DFT results

## triclinic NbSi₄Ti (P1̄)
r2SCAN results
mean interatomic distance between titanium and its 10 nearest neighbouring atoms: 2.677 Å

## ZrTi5Te4 (Cmmm)
r2SCAN+D3(BJ) results
mean interatomic distance between titanium and its 10 nearest neighbouring atoms: 2.981 Å